First-principles data

unsupported 6-cation-layer ZrO2 (010) slab cleaved from the monoclinic P21/c phase, each surface carrying 4 added H2O per 27 Å² by LDA on r²SCAN+rVV10 geometries (remark: the same calculation in r2SCAN+rVV10 missed its lab check) => specific surface energy (mean of both faces, relative to the crystal and free H2O at 0 K) -1.79 J/m^2, average adsorption energy E_ads per H2O molecule, referenced to the clean slab (negative if favourable) -1.408 eV
a free-standing (110) film of 8 cation layers cut from polar orthorhombic (Pca21) HfO2, polar axis c, with 1 HF taken up on each face per 36 Å² cell by PBEsol on r²SCAN+rVV10 geometries (remark: not checked against measurements) => specific surface energy (mean of both faces, relative to the crystal and free HF at 0 K) 0.51 J/m^2, energy with respect to the bulk monoclinic (P21/c) phase and isolated HF at 0 K 204.2 meV per cation, parent bulk phase energy with the monoclinic (P21/c) bulk set to zero 60.0 meV per cation, average adsorption energy E_ads per HF molecule, referenced to the clean slab (negative if favourable) -2.677 eV
unsupported 8-cation-layer Hf0.5Zr0.5O2 (011) slab cleaved from the monoclinic P21/c phase, hafnium and zirconium occupying alternate planes, 1 H2O added to each face of the 38 Å² cell by r²SCAN+rVV10 (remark: this method missed its lab check) => specific surface energy (mean of both faces, relative to the crystal and free H2O at 0 K) 0.90 J/m^2, average adsorption energy E_ads per H2O molecule, referenced to the clean slab (negative if favourable) -2.331 eV